Simulation summary

- Sc2BrCl2 (C2/m): r2SCAN + spin-orbit coupling VB spin splitting 0.00 meV, valence-band spin-splitting coefficient α 0.00 eV Å, conduction-band spin splitting Δc 0.00 meV, k-linear conduction-band spin-splitting coefficient 0.00 eV Å
- Ac₂O₄Pt (Cmce): r2SCAN + spin-orbit coupling VB spin splitting 0.00 meV, valence-band spin-splitting coefficient α 0.00 eV Å, conduction-band spin splitting Δc 0.00 meV, k-linear conduction-band spin-splitting coefficient 0.00 eV Å
- Ac₂CsLiO₄ (Cmcm): r2SCAN + spin-orbit coupling VB spin splitting 0.00 meV, valence-band spin-splitting coefficient α 0.00 eV Å, conduction-band spin splitting Δc 0.00 meV, k-linear conduction-band spin-splitting coefficient 0.00 eV Å
- MgH₄C₄O₆ (C2/c): r2SCAN + spin-orbit coupling VB spin splitting 0.00 meV, valence-band spin-splitting coefficient α 0.00 eV Å, conduction-band spin splitting Δc 0.00 meV, k-linear conduction-band spin-splitting coefficient 0.00 eV Å